{"formula": "the product complex of the gas-phase reaction SiCl3(CH2CH2CH3) + Si(CH3)(OSiH3)3 → SiCl2(CH3)(CH2CH2CH3) + SiCl(OSiH3)3", "case": "singlet; second reactant: a molecular model of a methyl; surface modeled: a low-k organosilicate", "xc": "ωB97X-D3(BJ)", "separation of the silicon and chlorine atoms between which the reaction forms a bond [Å]": 2.05, "Mayer bond order of the Si–Cl bond formed in the reaction": 1.11}
{"formula": "CH2CH(ads) → CH2C(ads) + H(ads) on the W(110) surface", "xc": "harmonic transition-state theory on RPBE//rev-vdW-DF2", "log10 kf(200 °C) in s⁻¹": 7.3, "log10 kf(300 °C) in s⁻¹": 8.4, "log10 kf(400 °C) in s⁻¹": 9.2, "log10 kb (s⁻¹ per site, unit coverages) at 300 °C": 5.7}